Calculated properties

crystal	space group	system	theory	CBM depth below vacuum [eV]
TiSn9O20	C2/m	(11-1) surface, ending in 5 O over 5 Sn, from the bulk band edges	r2SCAN	6.16
barite-type barium tetrafluoroberyllate (210)	-	top layer F, then F and BaBeF, from the bulk band edges	HSE06	0.54